Computed values

At the r2SCAN level, Ti solutes at the symmetric Σ3 (111)[1-10] tilt boundary in bcc Mo (substituting for Mo, 1.45 solute atoms per nm²) (remark: the solute's site lies off the boundary plane) shows a minimum Ti-Mo distance of 2.69 Å, a Bader charge q_B of the Ti impurity of 1.21 e and an expansion normal to the boundary relative to the clean boundary of -0.01 Å.